crystal, space group, theory, result
Ag₂ZnSiSe₃S, "P1, No. 1", DFT-r2SCAN, mean distance from S to its 4 nearest neighbours 2.393 Å
Zn₆Se₂Te₃S, "P1, No. 1", DFT-PBEsol, mean distance from S to its 4 nearest neighbours 2.364 Å
Mg₂Cd₂Hg₂Te₅S, "C2, No. 5", DFT-PBEsol, mean distance from S to its 4 nearest neighbours 2.528 Å; mean distance from Te to its 4 nearest neighbours 2.801 Å
Bi4TeSO12, C222, DFT-r2SCAN, mean distance from S to its 4 nearest neighbours 1.492 Å
Mg₂Cd₂Zn₂Se₃S₃, "P1, No. 1", DFT-r2SCAN, mean distance from S to its 4 nearest neighbours 2.464 Å